We ran vdW-DF2 on beryllium zinc sulfide (Be3Zn2S5) (space group R3m, no. 160) (remark: doubtful: it includes the strain energy of another functional's geometry) and found that its formation energy per atom is -1.1 eV/atom.

When NiGeN2 (space group P63/mmc) is calculated with PET-OMat-S (machine-learned potential), the Hill-averaged shear modulus G_H is 103.5 GPa, the Hill Young's modulus E_H is 257.9 GPa, the second-order elastic constant C11 is 256.0 GPa, the second-order elastic constant C12 is 100.1 GPa, the second-order elastic constant C13 is 101.0 GPa and the second-order elastic constant C33 is 455.5 GPa.

We ran PET-OMat-S (machine-learned potential) on ordered Sn0.2Si0.8 (space group I-4m2, no. 119) and found that its volume is 23 A^3/atom.

When Sr2MgO2ClBr (space group I4mm) is calculated with hybrid DFT (HSE06), the effective mass of electrons is 0.33 mₑ.

We ran hybrid DFT (HSE06) on ordered CdS0.75Se0.25 (space group I4/mmm, no. 139) (uniaxial strain ∥ [100]: -2%) and found that its volume is 21 A^3/atom.

When BaMg2AgAl intermetallic (space group I4mm, no. 107) is calculated with DFT-PBEsol, the min. optical phonon freq. at Γ (imag. as negative) is 77.50 cm-1, the ρ_ph(300 K) in the ab plane is 51.66 μΩ-cm, the ρ_c (phonon-limited, 300 K) is 31.36 μΩ-cm, the λ_e-ph is 0.535 and the electron mean free path at 300 K is 5.128 nm.

When Ni3Si (trinickel silicide) (space group Pm-3m, no. 221) is calculated with DFT (r2SCAN), the mean density of states in a window of roughly ±0.2 eV centred on E_F is 0.548 states/eV per atom and the Fermi velocity averaged over the Fermi surface is 1.572 10⁵ m/s.

When platinum boride (Pt2B) (space group P63/mmc, no. 194) (under +3.38% shear between [0001] and [11-20]) is calculated with hybrid DFT (HSE06) (remark: without LO-TO splitting), the maximum zone-center phonon frequency (no LO-TO splitting) is 544 cm-1.

When Mg6S2Te3Se (space group Cm, no. 8) is calculated with DFT (r2SCAN), the isotropic aggregate V_S is 2.225 km s⁻¹ and the Debye temperature Θ_D from the average sound velocity is 243.4 K.

We ran LAK on Ta3Ru4Al intermetallic (space group Cmmm, no. 65) (remark: doubtful: it includes the strain energy of another functional's geometry) and found that its formation energy per atom is -0.6 eV/atom.

When Mg2SSe (space group R-3m) (at 5 GPa) is calculated with DFT (r2SCAN), the a-axis length is 3.694 angstrom, the lattice constant c is 18.10 angstrom, the ρ is 3.719 g cm⁻³, the average nearest-neighbor distance is 2.595 angstrom, the smallest first-neighbour distance of selenium is 2.647 angstrom and the d_max from Se to its first coordination shell is 2.647 angstrom.

When strontium lanthanum ruthenium oxide (Sr2LaRuO6) (space group R-3, no. 148) is calculated with DFT-PBEsol (remark: not the ground state), the total magnetic moment per atom is 0.3 μB per atom.

We ran hybrid DFT (HSE06) on Ti4CN2 (space group I-4m2, no. 119) and found that its formation energy per atom is -1.4 eV/atom.

When Mg4La (space group I4/m) is calculated with DFT-PBEsol, the a-axis length is 7.043 angstrom, the lattice constant c is 5.159 angstrom, the ρ is 3.065 g cm⁻³ and the average nearest-neighbor distance is 2.971 angstrom.

We ran DFT-PBEsol on cubic BaMoO3 and found that its mean density of states in a window of roughly ±0.2 eV centred on E_F is 0.365 states/eV per atom.

We ran DFT-PBEsol on zinc indium tin phosphide (ZnIn2SnP4) (space group I-42m, no. 121) and found that its second-order elastic constant C13 is 54.00 GPa, its second-order elastic constant C33 is 102.5 GPa, its second-order elastic constant C44 is 47.67 GPa, its ν_H is 0.280, its polycrystalline P-wave velocity is 5.003 km s⁻¹ and its isotropic aggregate V_S is 2.765 km s⁻¹.